Simulation summary

With transition-state theory on HSE06-D3(BJ)//r2SCAN+rVV10, we obtain for the etch step (*O)2SiF2 + FNO(g) → (*O)SiF3 + *ONO (FNO breaking the Si-O back bond) on α-quartz SiO$_{2}$(0001) with a silanol number of 9.7 OH/nm² (all geminal) (lateral cell size: 1.44 nm²) (remark: r2SCAN+rVV10 missed its lab check on barriers; a lower path may exist) a log10 of the rate of crossing the barrier in s⁻¹ (from the gas at 1 Torr, per free site, 25 °C) of -14.8, a log10 of the rate of crossing the barrier in s⁻¹ (from the gas at 1 Torr, per free site, 250 °C) of -8.3, a log10 of the rate of crossing the barrier in s⁻¹ (from the gas at 1 Torr, per free site, 600 °C) of -4.7, a log10 of the rate constant of crossing the barrier in s⁻¹ (from the adsorbed state, 25 °C) of -8.5, a log10 of the rate constant of crossing the barrier in s⁻¹ (from the adsorbed state, 250 °C) of -0.2 and a log10 of the rate constant of crossing the barrier in s⁻¹ (from the adsorbed state, 600 °C) of 4.2. With transition-state theory on rev-vdW-DF2//r2SCAN+rVV10, we obtain for the reaction CH3Cl(g) → CH3* + Cl* (dissociative adsorption; CH3 goes to the C atom and Cl to the Si atom) at an atom of a step's edge and a top atom bonded to it (bare C and bare Si) on 4H-SiC(0001) with bilayer-height steps and H termination away from the reaction site (2.62 nm² simulation cell) (remark: r2SCAN+rVV10 missed its lab check on barriers) a log10 of the rate of crossing the barrier in s⁻¹ (from the gas at 1 Torr, per free site, 1100 °C) of 3.7, a log10 of the rate of crossing the barrier in s⁻¹ (from the gas at 1 Torr, per free site, 1350 °C) of 3.8, a log10 of the rate of crossing the barrier in s⁻¹ (from the gas at 1 Torr, per free site, 1600 °C) of 3.9, a log10 of the rate constant of crossing the barrier in s⁻¹ (from the adsorbed state, 1100 °C) of 11.5, a log10 of the rate constant of crossing the barrier in s⁻¹ (from the adsorbed state, 1350 °C) of 11.9 and a log10 of the rate constant of crossing the barrier in s⁻¹ (from the adsorbed state, 1600 °C) of 12.2. With transition-state theory on HSE06-D3(BJ)//r2SCAN+rVV10 with a ωB97M-V cluster correction, we obtain for the reaction SiCl4(g) → SiCl3* + Cl* (dissociative adsorption) at two bonded surface atoms (bare Si and bare Si) on otherwise H-terminated Si(110) (1.25 nm² simulation cell) (remark: r2SCAN+rVV10 missed its lab check on barriers) a log10 of the rate of crossing the barrier in s⁻¹ (from the gas at 1 Torr, per free site, 400 °C) of 1.1, a log10 of the rate of crossing the barrier in s⁻¹ (from the gas at 1 Torr, per free site, 600 °C) of 1.2, a log10 of the rate of crossing the barrier in s⁻¹ (from the gas at 1 Torr, per free site, 800 °C) of 1.3, a log10 of the rate of crossing the barrier in s⁻¹ (from the gas at 1 Torr, per free site, 1000 °C) of 1.4, a log10 of the rate constant of crossing the barrier in s⁻¹ (from the adsorbed state, 400 °C) of 8.7 and a log10 of the rate constant of crossing the barrier in s⁻¹ (from the adsorbed state, 600 °C) of 9.4. Calculations on the etch step (*Ge)(*Si)GeCl2 + HCl(g) → (*Si)GeCl3 + *GeH (HCl breaking the Ge-Ge back bond; once the site has reacted with 1 HCl) on Si$_{0.5}$Ge$_{0.5}$(100)-2×1 with one Cl saturating the dangling bond of each dimer atom (at the Ge that starts bonded to Cl at 2.17, Cl at 2.18, Si at 2.41 and Ge at 2.45 Å, whose 2.45 Å bond breaks, 1.22 nm² cell) with transition-state theory on r2SCAN+rVV10 (remark: this method missed its lab check on barriers; includes the strain of a crowded layer; one random arrangement of the alloy) yield a log10 of the rate of crossing the barrier in s⁻¹ (from the gas at 1 Torr, per free site, 25 °C) of -22.7, a log10 of the rate of crossing the barrier in s⁻¹ (from the gas at 1 Torr, per free site, 250 °C) of -11.9, a log10 of the rate of crossing the barrier in s⁻¹ (from the gas at 1 Torr, per free site, 600 °C) of -6.0, a log10 of the rate constant of crossing the barrier in s⁻¹ (from the adsorbed state, 25 °C) of -16.6 and a log10 of the rate constant of crossing the barrier in s⁻¹ (from the adsorbed state, 250 °C) of -4.8. Calculations on the etch step CH3Cl(g) → CH3 (on 1 O) + Cl (on 2 Hf) (CH3Cl breaking its C-Cl bond) on bare m-HfO$_{2}$(001) surface (in-plane supercell area: 1.06 nm2) with transition-state theory on rev-vdW-DF2//r2SCAN+rVV10 (remark: not checked against measurements; the surface is metastable, as it has a lower form) yield a log10 of the rate of crossing the barrier in s⁻¹ (from the gas at 1 Torr, per free site, 250 °C) of -6.7, a log10 of the rate of crossing the barrier in s⁻¹ (from the gas at 1 Torr, per free site, 600 °C) of -3.0, a log10 of the rate constant of crossing the barrier in s⁻¹ (from the adsorbed state, 25 °C) of -14.2, a log10 of the rate constant of crossing the barrier in s⁻¹ (from the adsorbed state, 250 °C) of -2.6 and a log10 of the rate constant of crossing the barrier in s⁻¹ (from the adsorbed state, 600 °C) of 3.5. With transition-state theory on HSE06-D3(BJ)//r2SCAN+rVV10, we obtain for the ligand transfer F* + SiCl4 → Cl* + SiFCl3, which hands Cl to a top Ga atom (originally bonded to 5 F) on five-coordinate site of GaF$_{3}$(01-12) (in-plane supercell area: 2.01 nm2) (remark: r2SCAN+rVV10 missed its lab check on barriers) a log10 of the rate of crossing the barrier in s⁻¹ (from the gas at 1 Torr, per free site, 150 °C) of 2.7, a log10 of the rate of crossing the barrier in s⁻¹ (from the gas at 1 Torr, per free site, 250 °C) of 2.3, a log10 of the rate of crossing the barrier in s⁻¹ (from the gas at 1 Torr, per free site, 350 °C) of 2.0, a log10 of the rate constant of crossing the barrier in s⁻¹ (from the adsorbed state, 150 °C) of 7.5, a log10 of the rate constant of crossing the barrier in s⁻¹ (from the adsorbed state, 250 °C) of 8.3 and a log10 of the rate constant of crossing the barrier in s⁻¹ (from the adsorbed state, 350 °C) of 8.8. Calculations on the reaction Ga(CH3)3(g) + H* → Ga(CH3)2* + CH4(g) (exchange with a surface group; the molecule's C atom bonds to the surface group's H atom, and the rest of the molecule stays on the surface) at a surface Ga atom on H-terminated GaN(0001) (θ_H = 0.75 ML, cell area 1.05 nm²) with transition-state theory on r2SCAN+rVV10 (remark: not checked against measurements; other bonds change too) yield a log10 of the rate of crossing the barrier in s⁻¹ (from the gas at 1 Torr, per free site, 700 °C) of -5.3, a log10 of the rate of crossing the barrier in s⁻¹ (from the gas at 1 Torr, per free site, 900 °C) of -4.4 and a log10 of the rate of crossing the barrier in s⁻¹ (from the gas at 1 Torr, per free site, 1100 °C) of -3.6. Calculations on the reaction SiH2Cl2(g) → SiHCl2* + H* (dissociative adsorption; SiHCl2 goes to the As atom and H to the Si atom) at the two atoms of one dimer (bare Si and bare As) on clean Si(001)-(2×1) (2.36 nm² simulation cell) with transition-state theory on rev-vdW-DF2//r2SCAN+rVV10 (remark: r2SCAN+rVV10 missed its lab check on barriers) yield a log10 of the rate of crossing the barrier in s⁻¹ (from the gas at 1 Torr, per free site, 400 °C) of -0.8, a log10 of the rate of crossing the barrier in s⁻¹ (from the gas at 1 Torr, per free site, 600 °C) of -0.2, a log10 of the rate of crossing the barrier in s⁻¹ (from the gas at 1 Torr, per free site, 800 °C) of 0.2, a log10 of the rate of crossing the barrier in s⁻¹ (from the gas at 1 Torr, per free site, 1000 °C) of 0.5, a log10 of the rate constant of crossing the barrier in s⁻¹ (from the adsorbed state, 400 °C) of 6.6 and a log10 of the rate constant of crossing the barrier in s⁻¹ (from the adsorbed state, 600 °C) of 7.8. With transition-state theory on RPBE//r2SCAN+rVV10, we obtain for the etch step (*N)SiF3 + COF2(g) → *N(COF) + SiF4(g) (COF2 breaking the last Si-N back bond; once the site has reacted with 2 HF) on a-Si$_{3}$N$_{4}$ slab carrying 4.3 F and 4.3 NH per nm² of surface (reaction site: Si, initial bonds to F: 1.57, 1.58 and 1.58 Å, to N: 1.67 Å, bond broken: 1.67 Å, cell area: 1.16 nm²) (remark: r2SCAN+rVV10 missed its lab check on barriers; its edge-sharing tetrahedra may be unusually reactive; one patch of a glass that a learned potential made; one site of one small amorphous model; the surface is metastable, as it has a lower form) a log10 of the rate of crossing the barrier in s⁻¹ (from the gas at 1 Torr, per free site, 25 °C) of -43.4, a log10 of the rate of crossing the barrier in s⁻¹ (from the gas at 1 Torr, per free site, 250 °C) of -24.8 and a log10 of the rate of crossing the barrier in s⁻¹ (from the gas at 1 Torr, per free site, 600 °C) of -14.7. With transition-state theory on ωB97M-V//r2SCAN+rVV10, we obtain for the reaction SiCl2(g) + H* → SiHCl2* (insertion in a surface bond) at a surface Ge atom on H-covered Ge(110) (1.36 nm² cell) (remark: not checked against measurements) a log10 of the rate of crossing the barrier in s⁻¹ (from the gas at 1 Torr, per free site, 300 °C) of -2.7, a log10 of the rate of crossing the barrier in s⁻¹ (from the gas at 1 Torr, per free site, 400 °C) of -2.0, a log10 of the rate of crossing the barrier in s⁻¹ (from the gas at 1 Torr, per free site, 500 °C) of -1.6, a log10 of the rate constant of crossing the barrier in s⁻¹ (from the adsorbed state, 300 °C) of 5.4, a log10 of the rate constant of crossing the barrier in s⁻¹ (from the adsorbed state, 400 °C) of 6.4 and a log10 of the rate constant of crossing the barrier in s⁻¹ (from the adsorbed state, 500 °C) of 7.2. With transition-state theory on HSE06-D3(BJ)//r2SCAN+rVV10, we obtain for the etch step *Ni + *OH + HCl(g) → *Ni-Cl + H2O(g) (HCl turning OH into H2O; once the site has reacted with 1 HCl) on bare NiO(100) surface (in-plane supercell area: 1.38 nm2) (remark: not checked against measurements; a barrierless path may exist; no Hubbard U) a log10 of the rate of crossing the barrier in s⁻¹ (from the gas at 1 Torr, per free site, 25 °C) of 0.8, a log10 of the rate of crossing the barrier in s⁻¹ (from the gas at 1 Torr, per free site, 250 °C) of 1.7, a log10 of the rate of crossing the barrier in s⁻¹ (from the gas at 1 Torr, per free site, 600 °C) of 2.3, a log10 of the rate constant of crossing the barrier in s⁻¹ (from the adsorbed state, 25 °C) of 1.3, a log10 of the rate constant of crossing the barrier in s⁻¹ (from the adsorbed state, 250 °C) of 6.2 and a log10 of the rate constant of crossing the barrier in s⁻¹ (from the adsorbed state, 600 °C) of 8.9. Calculations on the etch step *AsH + HBr(g) → Br (on 2 Ga) + *AsH-H (HBr splitting its H-Br bond) on GaAs(100)-(2×2), ending in As dimers with one H each (in-plane supercell area: 1.28 nm2) with transition-state theory on ωB97M-V//r2SCAN+rVV10 (remark: not checked against measurements) yield a log10 of the rate of crossing the barrier in s⁻¹ (from the gas at 1 Torr, per free site, 25 °C) of -6.9, a log10 of the rate of crossing the barrier in s⁻¹ (from the gas at 1 Torr, per free site, 250 °C) of -2.6, a log10 of the rate of crossing the barrier in s⁻¹ (from the gas at 1 Torr, per free site, 600 °C) of -0.2, a log10 of the rate constant of crossing the barrier in s⁻¹ (from the adsorbed state, 25 °C) of -2.3, a log10 of the rate constant of crossing the barrier in s⁻¹ (from the adsorbed state, 250 °C) of 4.1 and a log10 of the rate constant of crossing the barrier in s⁻¹ (from the adsorbed state, 600 °C) of 7.6. Calculations on the reaction N-AlMe2* + N → N-AlMe(CH2)* + NH (hydrogen abstraction by a radical; following N-H* + AlMe3 → N-AlMe2* + CH4; the grafted Al is bonded to one N and one NH2 of the surface) on NH$_{2}$/H-terminated AlN(10-10) (one NH$_{2}$ per surface Al, one H per surface N) (computational cell spanning 0.93 nm^2) with transition-state theory on HSE06-D3(BJ)//r2SCAN+rVV10 (remark: not checked against measurements) yield a log10 of the rate of crossing the barrier in s⁻¹ (from the gas at 1 Torr, per free site, 100 °C) of -2.0, a log10 of the rate of crossing the barrier in s⁻¹ (from the gas at 1 Torr, per free site, 200 °C) of -0.5, a log10 of the rate of crossing the barrier in s⁻¹ (from the gas at 1 Torr, per free site, 300 °C) of 0.5 and a log10 of the rate of crossing the barrier in s⁻¹ (from the gas at 1 Torr, per free site, 400 °C) of 1.2. With transition-state theory on HSE06-D3(BJ)//r2SCAN+rVV10, we obtain for the ligand transfer O* + CCl4 → O-CCl3* + Cl*, which hands Cl to a top Ga atom (originally bonded to 3 O) on bare (010) face of beta-phase Ga$_{2}$O$_{3}$ (in-plane supercell area: 1.37 nm2) (remark: not checked against measurements; its electronic state is in doubt; the path was followed in a higher electronic state; the surface is metastable, as it has a lower form) a log10 of the rate of crossing the barrier in s⁻¹ (from the gas at 1 Torr, per free site, 150 °C) of 3.6, a log10 of the rate of crossing the barrier in s⁻¹ (from the gas at 1 Torr, per free site, 250 °C) of 3.3, a log10 of the rate of crossing the barrier in s⁻¹ (from the gas at 1 Torr, per free site, 350 °C) of 3.1, a log10 of the rate constant of crossing the barrier in s⁻¹ (from the adsorbed state, 150 °C) of 5.5, a log10 of the rate constant of crossing the barrier in s⁻¹ (from the adsorbed state, 250 °C) of 6.9 and a log10 of the rate constant of crossing the barrier in s⁻¹ (from the adsorbed state, 350 °C) of 7.9.